First-principles data

Task: estimate the RPBE//rev-vdW-DF2 result for adsorbed CH₃C(O)₂CHC(CH₂)O on Rh(100) (remark: the same calculation in rev-vdW-DF2 missed its lab check).
Answer: formation energy relative to CH₄(g), H₂O(g) and H₂(g) 7.52 eV

Task: estimate the RPBE//r2SCAN+rVV10 result for the reaction Ga(THF)* + THF(g) → Ga(THF)2* at a top Ga atom (originally bonded to 3 F and 2 O) on fluorinated beta-Ga₂O₃(010), 11.6 F/nm² (1.37 nm² cell) (remark: not checked against measurements; a state may be metastable; the surface is metastable, as it has a lower form).
Answer: energy of reaction for ligand uptake 0.40 eV

Task: estimate the RPBE on r2SCAN geometries result for an B atom dissolved interstitially in amorphous TiSi (relaxed from the largest voids, mean over sites) (remark: the same calculation in r2SCAN missed its lab check; a learned potential made the glass; the glass settled further at some sites; single hops understate the barrier to diffusion).
Answer: lowest hopping barrier (single jump) 0.75 eV and saddle-point solution energy of the lowest-barrier hop vs. bulk B 0.82 eV

Task: estimate the r2SCAN+rVV10 result for a short-circuited stack of SrO-terminated SrRuO₃(001) bottom electrode, tetragonal P4mm BaTiO₃ (001) film and Ir(001) top electrode (17 cation planes thick, ending in TiO2, cubic perovskite SrRuO3 and fcc Ir strained to fit the film, abrupt single-domain model, polarized away from the top interface, planes counted from the interface that the polarization points away from) (remark: not checked against measurements).
Answer: average Bader charge of the cations in cation plane 13 2.29 e, average Bader charge of the cations in cation plane 14 1.56 e, average Bader charge of the cations in cation plane 15 2.29 e, average Bader charge of the cations in cation plane 16 1.56 e and average Bader charge of the cations in cation plane 17 2.28 e

Task: estimate the HISS result for substitutional silicon (Si_Al) near the interface in an amorphous Al₂O₃-on-SiO₂ stack, both layers amorphous (1.7 Å into the amorphous Al2O3 from interface 2, at a site bonded to 4 O) (remark: one site in one model; a metastable level in HSE06; the glass itself may hold the carrier; includes a wider rearrangement of the stack; not converged with the cell's size; the same calculation in HSE06 missed its lab check).
Answer: Fermi level above the amorphous Al₂O₃ VBM at which charge states +1 and 0 have equal formation energy 6.05 eV

Q: What does hybrid DFT (HSE06) give for N on B's site next to interstitial H in h-BN [P63/mmc] (at the measured lattice, charge 0, spin 1/2, about Cs symmetry, nucleus: N with 1 N at 1.40 Å and 2 B at 1.44 to 1.48 Å, 1.4 Å from the atom with the most spin, mean of 2 alike)?
A: The ¹⁴N isotropic hyperfine coupling constant is -1.56 MHz, the nitrogen-14 anisotropic hyperfine parameter (A∥ − a)/2 is 3.71 MHz, the e²Qq/h (¹⁴N) is 3.73 MHz, the quadrupole asymmetry parameter is 0.41, the atomic spin population (Voronoi partitioning) is 0.064 electrons and the p-orbital spin population in the atom's PAW sphere is 0.029 electrons.

Q: What does r2SCAN+rVV10 give for a 5-atom Sn cluster on bare TiC(100) (lowest heaped or upright form)?
A: The shortest Sn-Sn bond length in the cluster is 2.95 Å, the shortest interatomic distance to C in the surface is 2.24 Å, the Σq_Bader over the cluster atoms is 0.81 e, the net Hirshfeld spin moment of the cluster is 0.0 μB and the adhesion energy relative to the free cluster frozen in its supported geometry (positive = bound) is 7.58 eV.

Q: What does r2SCAN ΔSCF on r2SCAN+rVV10 geometries give for an F atom (bonded to Ge of the surface; accepting an H bond from O) of reacted XeF2 (split into Xe (with no bond to the surface) and 2 × F (on Ge)) on dimerized Ge(100) (2×1) fully covered by OH/H pairs, one per dimer, with the OH groups in line along one side of the row (coverage 0.78 per nm²) (remark: its lab check passed, but had no case like this; other products may be lower)?
A: The F 1s core ionization energy (relative to the vacuum level of the surface with no adsorbate, calibrated using one experimental peak) is 688.96 eV.

Q: What does r2SCAN+rVV10 give for a single chlorine atom on a pristine suspended single-layer 1H-WSe₂ membrane (where it lands)?
A: The perpendicular distance to the sheet mid-plane is 4.14 Å, the Cl Bader charge is -0.41 e, the Cl magnetic moment integrated in the PAW sphere is 0.38 μB, the minimum guest-to-sheet chlorine–selenium distance r_min is 2.58 Å, the largest sheet-atom displacement is 0.06 Å and the total spin magnetic moment is 1 μB.

Task: estimate the DFT (r2SCAN) result for a Zn atom (bonded to 3 O at 1.86 to 1.90 Å) in amorphous oxide of Ga and Zn in the atomic ratio 2:1 (defect-free, quenched sample 8) (remark: such values missed their lab check; a learned potential made the glass).
Answer: ⁶⁷Zn quadrupole coupling constant (C_Q) 58.2 MHz and η (EFG) 0.16

Q: What does r2SCAN on r2SCAN+rVV10 geometries give for a C atom (bonded to H, N and 2 C; one of 2 alike) of intact adsorbed SiH3(NiPr2) on clean monoclinic ZrO₂(-111) slab (coverage 0.75 per nm²)?
A: The ground-state Bader charge of C is 0.40 e, the final-state partial charge on C from Bader analysis, including the charge of the core hole is -0.75 e and the adsorbate's uptake of Bader electrons in response to core ionisation (overstates the charge transfer) is 0.15.

Task: estimate the hybrid DFT (HSE06) result for V_O–N complex near the a-La₂O₃/a-HfO₂ interface (0.5 Å into the amorphous HfO2 from interface 1) (remark: one site in one model).
Answer: net magnetic moment (spin only) in charge state 0 1 μB, distance from the N atom to its nearest bonded neighbor, Hf, in the 0 charge state 2.097 Å, IAO partial charge on N (charge state 0) -0.61 e and maximum Hirshfeld spin moment on a single atom (N), charge state 0 0.72 μB

Task: estimate the rev-vdW-DF2 on r2SCAN+rVV10 geometries result for one V atom on free-standing monolayer 1H-MoTe2 with O in place of one Te of the upper face (remark: the same calculation in r2SCAN+rVV10 missed its lab check).
Answer: depth of the deepest binding site below the free-atom energy (positive if bound) 4.12 eV, energy of the transition state for crossing the sheet, with the free atom as zero -1.45 eV, most favourable site energy, adatom on the perfect sheet taken as zero -2.11 eV and relative energy of the pass-through transition state (zero: adatom on pristine sheet) 0.56 eV

Task: estimate the HSE06 on r2SCAN geometries result for a Ga atom (bonded to 4 O at 1.79 to 1.89 Å) (the lower in coupling of 2 such) in amorphous oxide of Ga and Zn in the atomic ratio 5:1 (defect-free, quenched sample 6) (remark: such values missed their lab check; a learned potential made the glass).
Answer: quadrupole interaction constant C_Q of the ⁷¹Ga nucleus -22.5 MHz

Task: estimate the DFT (r2SCAN) result for an In atom (bonded to 5 O; 3.39 Å from the defect) at an O vacancy holding one H (charge +1; as H on metal; the missing O was bonded to 2 In and 2 Zn; nearest metals Zn at 1.7 Å, Zn at 1.8 Å, In at 2.5 Å, In at 2.7 Å and Zn at 3.6 Å) in amorphous In-Ga-Zn oxide (In:Ga:Zn = 3:1:1) (remark: such values missed their lab check, which had only other elements; a learned potential made the glass).
Answer: ¹¹⁵In quadrupolar coupling constant C_Q -211 MHz and η (EFG) 0.30

Task: estimate the HSE06 ΔSCF result for a Si atom (bonded to 4 O at 1.59 to 1.82 Å; 2.9 Å from the defect's centre; 6.1 Å into the amorphous SiO2 from the other interface) at an O vacancy (charge +2; 4.6 Å into the amorphous SiO2 from the interface) in a stack of orthorhombic Hf0.5Zr0.5O2(100) on amorphous SiO2 (remark: atoms' shifts narrowly missed their lab check; one small model of the interface; the alloy is an ordered stand-in; atoms move off their sites; the frozen core made Si's shifts 12% too large in test molecules; not converged with the cell's size).
Answer: change in the same atom's Si 2p binding energy on introducing the defect 1.52 eV